Computed values

| compound | space group | system | method | remark | result |
|---|---|---|---|---|---|
| AlV<sub>2</sub> | I4/mmm, tetragonal | - | r²SCAN+SOC | - | density of states within about 0.2 eV of the Fermi level 0.829 states/eV per atom; mean Fermi velocity 3.024 10⁵ m/s |
| Ag2TeI4 | I4/m | - | r²SCAN+D3(BJ)-ATM | - | volume 36 Å³/atom |
| CuLiSc<sub>2</sub>O<sub>4</sub> | R-3m, rhombohedral | 2/2 SL | SevenNet-0 (machine-learned potential) | - | volume 13 Å³/atom |
| HfTaNbC2 | Imm2 | -1% biaxial strain in the (001) plane | r²SCAN | without LO-TO splitting | highest zone-center phonon frequency 652 cm-1 |
| ZnSrCaN<sub>2</sub> | I4mm, tetragonal | - | PET-OMat-S (machine-learned potential) | - | elastic constant C44 28.15 GPa; Poisson's ratio (Hill average) 0.264; longitudinal speed of sound in a polycrystal 5.522 km/s; transverse speed of sound in a polycrystal 3.125 km/s; elastic Debye temperature 394.6 K |
| Zr<sub>3</sub>Ta<sub>3</sub>CN<sub>2</sub> | P3m1, trigonal | - | PET-OMAD-S (machine-learned potential) | - | elastic constant C44 71.34 GPa; Poisson's ratio (Hill average) 0.307; longitudinal speed of sound in a polycrystal 5.272 km/s; transverse speed of sound in a polycrystal 2.780 km/s; elastic Debye temperature 379.3 K |
| Ni<sub>6</sub>TiHf | P-6m2, hexagonal | - | HSE | doubtful: the average over energy may be far from the value at the Fermi level itself, and can even change the other way | density of states within about 0.2 eV of the Fermi level 0.228 states/eV per atom |
| NiLa | Cmcm, orthorhombic | - | GGA-PBEsol | - | phonon-limited resistivity at 300 K 33 μΩ cm |
| InPt<sub>2</sub>Mg | P4/mmm, tetragonal | - | GGA-PBEsol | - | formation energy -0.7 eV/atom |
| Ca<sub>4</sub>N<sub>2</sub>HI | R-3m, rhombohedral | - | PBE0+SOC | - | lowest optical phonon at the zone centre (negative if imaginary) 61.83 cm⁻¹ |
| TiCu<sub>2</sub>Fr<sub>2</sub>Te<sub>4</sub> | C222, orthorhombic | - | r²SCAN | - | hole mass (harmonic mean over directions) 1.011 m_e |
| NbTiSc<sub>2</sub>Ge<sub>2</sub> | P-4m2, tetragonal | - | MACE-MPA-0 (machine-learned potential) | - | lowest optical phonon at the zone centre (negative if imaginary) 106.6 cm⁻¹ |
| NiCuP | F-43m, cubic | - | WC | without LO-TO splitting | highest zone-center phonon frequency 350 cm-1 |
| PdPtSe<sub>4</sub> | C2/m, monoclinic | under biaxial strain of -1.5% in the (100) plane | rVV10 | without LO-TO splitting | highest zone-center phonon frequency 217 cm-1 |
| TlNiCoMn | F-43m, cubic | - | GGA-PBEsol | - | formation energy 0.2 eV/atom |
| Ca2ZnGa | Fm-3m | on the lattice of Ca2AuGa | WC | - | density of states within about 0.2 eV of the Fermi level 0.544 states/eV per atom; mean Fermi velocity 6.886 10⁵ m/s |
| CdI<sub>3</sub> | C2, monoclinic | - | HSE | doubtful: it relaxed to a cell whose proportions differ from the given one's by over 8% | volume 52 Å³/atom |
| In<sub>3</sub>NAs<sub>2</sub> | I-4m2, tetragonal | - | PBEsol+D3(BJ) | - | volume 23 Å³/atom |
| CsKS | P6<sub>3</sub>/mmc, hexagonal | - | HSE | - | density 3.202 g/cm³; mean distance to the nearest neighbour 3.448 Å; lattice constant a 5.693 Å; lattice constant c 7.540 Å; mean distance from the Cs site to its 3 nearest neighbours 3.287 Å |
| Sn<sub>2</sub>AgCuSc<sub>2</sub>S<sub>6</sub> | Cm, monoclinic | -1% axial strain in the [100] direction | r²SCAN | - | lowest optical phonon at the zone centre (negative if imaginary) 24.72 cm⁻¹; mean electronic relative permittivity 9.753; long-wavelength refractive index (mean over directions) 3.123 |
| CsInTe2 | C2 | - | PET-OMAD-S (machine-learned potential) | - | bulk modulus 9 GPa |
| chalcopyrite copper gallium telluride | - | +1.5% axial strain in the [110] direction | HSE | - | mean transverse strain -0.395 % |
| Hg<sub>2</sub>Cd<sub>3</sub>S<sub>4</sub>Te | Imm2, orthorhombic | under biaxial strain of +3% in the (100) plane | Stillinger-Weber (force field) | - | energy relative to the unstrained cell 15.26 meV/atom; mean in-plane stress, positive in tension 2.987 GPa |
| Zn<sub>3</sub>CdSe<sub>2</sub>Te<sub>2</sub> | R3m, rhombohedral | +0.75% axial strain in the [11-20] direction | HSE | without LO-TO splitting | highest zone-center phonon frequency 222 cm-1 |
| CuRh2Pt | I-4m2 | - | r²SCAN | - | formation energy -0.1 eV/atom |
| SnAl<sub>2</sub>PbO<sub>6</sub> | Amm2, orthorhombic | - | LAK | - | mean electron effective mass 0.62 m_e |
| CuSiO<sub>3</sub> (copper metasilicate) | R-3, rhombohedral | - | HSE | - | largest spin moment on one atom 0.681 μB |
| BiAlCdS | R3m, rhombohedral | - | GGA-PBEsol | without LO-TO splitting | highest zone-center phonon frequency 397 cm-1 |
| SnMg<sub>4</sub>SiO<sub>8</sub> | I-4, tetragonal | - | r²SCAN | without LO-TO splitting | highest zone-center phonon frequency 871 cm-1 |
| SnSi<sub>7</sub> | Pmm2, orthorhombic | - | HSE12 | - | theoretical smallest direct gap 1.154 eV |
| FeNaS<sub>3</sub> | R-3, rhombohedral | under biaxial strain of -2% in the (0001) plane | r²SCAN | - | lowest optical phonon at the zone centre (negative if imaginary) 57.62 cm⁻¹ |
| PdSrBr<sub>6</sub> | R-3, rhombohedral | - | GGA-PBEsol | - | formation energy -1.0 eV/atom |